bare (0001) face of ruthenium, reaction HfCp(NMe2)3 → C11H22HfN3* + H* (by C-H scission; HfCp(NMe2)3 = (cyclopentadienyl)tris(dimethylamido)hafnium) at a full inhibitor layer of pivalic acid (bound by tBuCOOH → C5H9O2* + ½ H2; 3.8 per nm²), surface cell area 1.57 nm²
functional: r²SCAN+rVV10
remark: not checked against measurements
transition-state energy (relative to the separated reactants): 1.43 eV
activation barrier (from the adsorbed state): 2.07 eV
shift of the transition-state energy by the inhibitor (inhibited less uninhibited surface, each at its best site): 4.48 eV

free-standing TiO$_2$ in the rutile structure (P42/mnm, (100) slab, thickness = 6 cation layers), under +2% biaxial strain, clean surfaces
functional: one-shot HSE06 on r²SCAN+rVV10 orbitals and geometries
remark: not checked against measurements; one-shot gaps come out too wide in this compound; the k-mesh can miss a band edge
electron affinity (from the bulk band edge, mean of both faces): 4.55 eV